DFT results

## SrGa2Si2 (space group P-3m1)
r2SCAN+rVV10 results
formation energy: -0.3 eV per atom

## ScIrCoAl (space group F-43m)
hybrid DFT (HSE06) results
formation energy: -0.8 eV per atom

## IrRh2Te3S6 (space group C2/m)
PET-OMAD-S (machine-learned potential) results
formation energy: -0.3 eV per atom

## FeCo2Pd (space group P4mm, tetragonal)
PET-OMat-S (machine-learned potential) results
formation energy: 0.0 eV per atom

## Rb4HI2Cl (space group Cmmm, orthorhombic)
DFT (r2SCAN) results
formation energy: -1.5 eV per atom

## V2SnWS8 (space group Pmm2)
DFT (r2SCAN) results
remark: doubtful: it includes the strain energy of another functional's geometry
formation energy: -0.7 eV per atom

## NbFe4Pd (space group F-43m, cubic)
r2SCAN+rVV10 results
formation energy: -0.1 eV per atom

## Ba2CuAuO4 (space group P4/mmm, tetragonal)
LAK results
remark: doubtful: it includes the strain energy of another functional's geometry
formation energy: -1.9 eV per atom

## CoAl3 (space group P63/mmc)
PET-OMat-S (machine-learned potential) results
formation energy: -0.4 eV per atom
experiment: CoAl3 (phase not stated): formation enthalpy -36.4 kcal/mol (298 K)

## CsK2Br3 (space group I4/mmm, tetragonal)
DFT (PBEsol) results
formation energy: -1.8 eV per atom

## CrB3 (space group R-3m)
hybrid DFT (HSE06) results
formation energy: 0.0 eV per atom

## MgLuCuP2 (space group P3m1, trigonal)
DFT (PBEsol) results
formation energy: -0.9 eV per atom

## ordered Ga0.4Al0.6P (space group R3m, rhombohedral)
TPSS results
remark: doubtful: it includes the strain energy of another functional's geometry
formation energy: -0.6 eV per atom

## BaSrZn2O2S2 (space group P3m1, trigonal)
MACE-MPA-0 (machine-learned potential) results
formation energy: -1.9 eV per atom

## Al4AsBi3 (space group Pmm2)
hybrid DFT (HSE06) results
formation energy: -0.1 eV per atom

## SrH2PbO2Br2 (space group Cm)
RPA@r2SCAN results
formation energy: -1.7 eV per atom

## PtCu2Al (space group P4/mmm)
RPA@r2SCAN results
formation energy: -0.5 eV per atom

## Hf2Al (space group I4/mmm, tetragonal)
DFT (PBEsol) results
formation energy: -0.2 eV per atom

## MgAg2PbS4 (space group P-42m, tetragonal)
DFT (r2SCAN) results
formation energy: -0.5 eV per atom

## ordered Sn0.2Ge0.8 (space group Imma, orthorhombic)
hybrid DFT (HSE06) results
formation energy: 0.0 eV per atom

## MgZnSi2N4 (space group I-4, tetragonal)
DFT (PBEsol) results
formation energy: -1.1 eV per atom

## CdSnPAs (space group I2_12_12_1, orthorhombic)
revTPSS results
remark: doubtful: it includes the strain energy of another functional's geometry
formation energy: -0.1 eV per atom

## Mg4PdAl (space group I422, tetragonal)
hybrid DFT (HSE06) results
formation energy: -0.4 eV per atom

## GaAl3AsP2Sb (space group Cm, monoclinic)
PET-OMat-S (machine-learned potential) results
formation energy: -0.4 eV per atom

## AgCuSn2 (space group P4/mmm, tetragonal)
BLYP results
formation energy: 0.2 eV per atom

## Rh2MgIn (space group P4/mmm, tetragonal)
DFT (PBEsol) results
formation energy: -0.5 eV per atom

## MgPt4ZnSb (space group P4/mmm)
DFT (r2SCAN) results
formation energy: -0.6 eV per atom

## KNa3H2O2Cl2 (space group Pm)
r2SCAN+D3(BJ) results
remark: doubtful: it includes the strain energy of another functional's geometry
formation energy: -1.7 eV per atom

## La2PdZn (space group Amm2, orthorhombic)
rev-vdW-DF2 results
remark: doubtful: it includes the strain energy of another functional's geometry
formation energy: -0.5 eV per atom

## LaScPt2Ge2 (space group P-3m1)
DFT (r2SCAN) results
formation energy: -1.2 eV per atom

## Sr4CdHgP2As2 (space group Pm)
DFT (PBEsol) results
formation energy: -0.8 eV per atom

## WFeIrRh (space group I-4m2)
DFT (r2SCAN) results
formation energy: -0.2 eV per atom